monoclinic BaSrPa2Ir4 (P21/m, monoclinic) / DFT-r2SCAN / density ρ: 12.25 g/cm^3 / decomposition energy (negative if stable): 44 meV/atom / atomization energy per atom: 6.29 eV per atom / D(EF): 0.78 per eV per atom